Calculated properties

| formula | system | method | remark | result |
|---|---|---|---|---|
| wurtzite GaN | P_N–Li_Ga center, charge -2, C3v symmetry, local vibrational mode: the 6th highest of 7, 2-fold degenerate, in a phonon gap | r²SCAN | - | modal KE fraction (nearby Ga, 3rd highest value of 5) 0.04; fractional contribution of a nearby gallium atom to the kinetic energy of the mode (4th highest of 5 such contributions) 0.04; fractional contribution of a nearby gallium atom to the kinetic energy of the mode (5th highest of 5 such contributions) 0.04 |
| OH-terminated α-cristobalite SiO2(101) with 4.9 single Si-OH groups per nm² | band of the bend of OH bonded to Si (mixed with the Si-O stretch of OH bonded to Si; motion of the slab's own bonds; the lower in wavenumber of 2 such; one mode per cell) at the reacting site before the step O-SiMe3* + BCl3 → O-BCl2* + SiMe3Cl (earlier: SiMe3(NMe2) binds at O-H and loses NMe2 as HNMe2), 1.6 nm² cell | PBEsol | not checked against measurements | integrated IR absorption intensity per cell, polarised along the surface normal 4.7 km/mol |
| amorphous HfO2 with a surface fluorine density of 6.7 nm⁻² | C atom (bonded to 3 H and O) of intact adsorbed MeOH, coverage 0.84 per nm² | r²SCAN on r²SCAN+rVV10 geometries | one small patch, and a learned potential made the glass; the surface is metastable, as it has a lower form; a bond of the surface opens | Bader atomic charge q(C) in the electronic ground state 0.43 e; net Bader charge of the core-ionized carbon atom, core-hole charge included -0.56 e; number of electrons gained by the adsorbate on core-hole formation from Bader analysis, which overestimates the charge transfer 0.11 |
| (001)-oriented anatase TiO2 after surface hydroxylation (4.7 × 10¹⁴ terminal OH groups/cm²) | surface Ti atom (bonded to 6 O; 1.5 Å below the adsorbate-free surface's top heavy atom) beside reacted SiH2I2 (split into H2ISi (on O) and I (on Ti)), coverage 0.78 per nm² | HSE06 ΔSCF on r²SCAN+rVV10 geometries | its lab check passed, but had no case like this; the real surface's full reconstruction is left out; its calibration, in a metal, may not carry over; other products may be lower; less sure, as electrons probably drifted into a level that the hole pulls down; less sure for a transition metal in a compound | Ti 2p3/2 BE (vs. E_vac of the adsorbate-free surface, one-point calibration to experiment) 463.11 eV |